DFT results

crystal	system	method	remark	result
propene adsorbed on α-cristobalite SiO2(101) with 4.9 single silanols per nm²	coverage 0.61 per nm², intact	RPBE-D3//r²SCAN+rVV10	the same calculation in r2SCAN+rVV10 missed its lab check	adsorption energy, negative when adsorption is favourable -0.44 eV
SiHCl3 on a (2×1)-O overlayer at threefold hollows on Mo(110), θ_O = 1/2 ML	non-dissociative adsorption, θ = 0.89 nm⁻²	vdW-DF2	not checked against measurements; at best metastable, as a reacted form is lower in r2SCAN+rVV10	adsorption energy, negative when adsorption is favourable -0.43 eV
Ta(NtBu)(NEt2)3 adsorbed on a free monolayer of MoS2	non-dissociative adsorption, θ = 0.72 nm⁻²	HSE06-D3//r²SCAN+rVV10	not checked against measurements	adsorption energy, negative when adsorption is favourable -1.45 eV
Ti(OMe)4 adsorbed on hydroxylated monoclinic HfO2(-111), with 2.3 terminal OH and 2.3 bridging OH per nm²	non-dissociative adsorption, θ = 0.76 nm⁻²	RPBE-D3//r²SCAN+rVV10	not checked against measurements; counts from the monomer, though the vapour can be largely dimers; a bond of the surface opens	adsorption energy, negative when adsorption is favourable -2.78 eV
SiMe3F adsorbed on Si(100)-(2×1), with one Cl on each dimer atom	non-dissociative adsorption, θ = 0.85 nm⁻²	RPBE-D3//r²SCAN+rVV10	not checked against measurements	adsorption energy, negative when adsorption is favourable -0.26 eV
Mo(NtBu)2(NMe2)2 adsorbed on TiN(111), with a full layer of O in the places of the next N	non-dissociative adsorption, θ = 0.68 nm⁻²	vdW-DF2	not checked against measurements; an idealized termination; a bond of the surface opens	adsorption energy, negative when adsorption is favourable -2.30 eV
SiH3Cl* on Si-terminated Mo5Si3(110)	-	rev-vdW-DF2	this method missed its lab check	surface binding energy of the adsorbate, Eb (negative if bound) -1.30 eV; ΔE_form with SiH4, HCl and H2 gases as the energy reference -2.06 eV
BF3 adsorbed on bare Ir(111)	coverage 0.98 per nm², intact	r²SCAN+rVV10	this method missed its lab check	adsorption energy, negative when adsorption is favourable -0.33 eV
Al(C2H5)3 adsorbate on the aluminum-terminated (001) face of θ-CuAl2	-	RPBE//rev-vdW-DF2	the same calculation in rev-vdW-DF2 missed its lab check	surface binding energy of the adsorbate, Eb (negative if bound) -0.02 eV; energy of formation from Al(s), CH4(g) and H2(g) 4.94 eV
TiCl4 adsorbed on fluorinated rutile TiO2(110), with 5.2 terminal F and 5.2 bridging F per nm²	coverage 0.87 per nm², intact	ωB97M-V//r²SCAN+rVV10	not checked against measurements; depends on the slab's thickness; the surface is metastable, as it has a lower form	adsorption energy, negative when adsorption is favourable -0.39 eV
Mo(C6H6)2 adsorbed on hydroxylated α-Al2O3(0001), with 15.3 bridging OH per nm²	coverage 0.73 per nm², intact	r²SCAN+rVV10	not checked against measurements	adsorption energy, negative when adsorption is favourable -0.85 eV
cyclo[CH(SiI3)CHCHCHCH] adsorbed on Ni/Si-terminated NiSi(111)	-	rev-vdW-DF2	this method missed its lab check	surface binding energy of the adsorbate, Eb (negative if bound) -2.12 eV; energy of formation from HI(g), SiH4(g), CH4(g) and H2(g) 1.69 eV
SiH3I adsorbed on Si-terminated HfSi(210) (axes b < c < a)	-	rev-vdW-DF2	this method missed its lab check; some starts fell apart, so it may be short-lived	surface binding energy of the adsorbate, Eb (negative if bound) -1.96 eV; ΔE_form with SiH4, HI and H2 gases as the energy reference -2.62 eV
HfCp(NMe2)3 adsorbed on Si0.5Ge0.5(100)-(2×1), with one Cl on each dimer atom	non-dissociative adsorption, θ = 0.82 nm⁻²	rev-vdW-DF2//r²SCAN+rVV10	not checked against measurements; the gap nearly closes, so it's sensitive to the cell and method; one random arrangement of the alloy	adsorption energy, negative when adsorption is favourable -0.57 eV
Ru(C5H5)2 adsorbed on the clean Ta(110) surface	non-dissociative adsorption, θ = 0.81 nm⁻²	vdW-DF2	the same calculation in r2SCAN+rVV10 missed its lab check; partly dissociated, with a bond stretched by over 18%	adsorption energy, negative when adsorption is favourable -1.28 eV
adsorbed SiCl4 on hydroxylated bixbyite-type Y2O3(111), 3.1 bridging OH/nm²	non-dissociative adsorption, θ = 0.52 nm⁻²	HSE06-D3//r²SCAN+rVV10	not checked against measurements; at best metastable, as a reacted form is lower in r2SCAN+rVV10	adsorption energy, negative when adsorption is favourable -2.38 eV
Hf(OMe)4 adsorbed on bare α-MoO3(010)	coverage 0.77 per nm², intact	HSE06-D3//r²SCAN+rVV10	not checked against measurements; counts from the monomer, though the vapour can be largely dimers	adsorption energy, negative when adsorption is favourable -0.43 eV
MoOI3 on Si-terminated tetragonal MoSi2(112)	-	rev-vdW-DF2	this method missed its lab check; some starts fell apart, so it may be short-lived	surface binding energy of the adsorbate, Eb (negative if bound) -4.04 eV; E_form using solid Mo and HI, H2O and H2 gases as references -4.78 eV
CH2CO* on Ru(10-15)	-	RPBE//rev-vdW-DF2	the same calculation in rev-vdW-DF2 missed its lab check	surface binding energy of the adsorbate, Eb (negative if bound) -1.27 eV; ΔE_form with CH4, H2O and H2 gases as the energy reference 2.68 eV
AlMe2Cl adsorbed on hydroxylated monoclinic ZrO2(-111), with 2.3 terminal OH, 2.3 bridging OH and 2.3 H2O per nm²	non-dissociative adsorption, θ = 0.75 nm⁻²	ωB97M-V//r²SCAN+rVV10	not checked against measurements; counts from the monomer, though the vapour can be largely dimers; a bond of the surface opens	adsorption energy, negative when adsorption is favourable -2.29 eV
NH3 on Si-terminated MnP-type RhSi(011), axes b < a < c	-	RPBE//rev-vdW-DF2	the same calculation in rev-vdW-DF2 missed its lab check	surface binding energy of the adsorbate, Eb (negative if bound) -0.73 eV
Hf(NMe2)4 adsorbed on hydroxylated wurtzite ZnO(0001), with 5.6 bridging OH per nm²	non-dissociative adsorption, θ = 0.92 nm⁻²	r²SCAN+rVV10	not checked against measurements; the slab has an unscreened polarization field; a bond of the surface opens	adsorption energy, negative when adsorption is favourable -3.36 eV
HBr adsorbed on bare GaN(10-10)	coverage 1.01 per nm², intact	ωB97M-V//r²SCAN+rVV10	not checked against measurements; at best metastable, as a reacted form is lower in r2SCAN+rVV10	adsorption energy, negative when adsorption is favourable -0.62 eV
SiMe3(NMe2) adsorbed on Ge(100)-(2×1), with one H on each dimer atom	non-dissociative adsorption, θ = 0.78 nm⁻²	r²SCAN+rVV10	not checked against measurements	adsorption energy, negative when adsorption is favourable -0.47 eV
Ti(OiPr)4 adsorbed on β-Si3N4(0001) with 6.0 NH2 and 6.0 NH per nm²	non-dissociative adsorption, θ = 0.67 nm⁻²	RPBE-D3//r²SCAN+rVV10	not checked against measurements	adsorption energy, negative when adsorption is favourable -1.14 eV